DFT results

Crystal, Symmetry, System, Functional, Remark, Conduction-band effective mass [mₑ]
Cd6Zn3HgSe2Te8, "Pm, No. 6", -, AK13, -, 0.17
SnPbSb2O4Cl2, "Amm2, No. 38", -, r2SCAN meta-GGA, -, 0.34
CuAg3Zn2Zr2Se8, "C2, No. 5", -, GGA-PBEsol, -, 0.68
ordered Zn0.125Cd0.875S, "Cm, No. 8", -, GGA-PBEsol, -, 0.12
Zn7S3Te4, "Imm2, No. 44", -, GGA-PBEsol, -, 0.11
ZrTeHI, R3m, "sheet, 1 layer", HISS, -, 1.50
LaMnSbO6, P312, -, r2SCAN meta-GGA, -, 1.33
CaAg2SiS4, I222, -, GGA-PBEsol, -, 0.27
In2AlGa3As4Sb2, "P1, No. 1", -, TASK, -, 0.07
ZnGa2SiAs4, "I-42m, No. 121", -, TASK, -, 0.17
Mg2BrI3, Pm, "sheet, 2 layers", r2SCAN+rVV10, -, 0.42
Sb6S4Se2Te3, "Cm, No. 8", -, r2SCAN+rVV10, -, 0.23
WSSe, "Pnnm, No. 58", "2D form, 1L", mTASK, -, 0.29
BaSrCrNbO6, F-43m, -, r2SCAN-L, not the ground state, 0.62
W2Mo3S4Se6, Cm, -, r2SCAN+D3(BJ)-ATM, doubtful, 0.70
tetragonal bismuth chloride oxide, -, "2D form, 1L", rSCAN, -, 0.29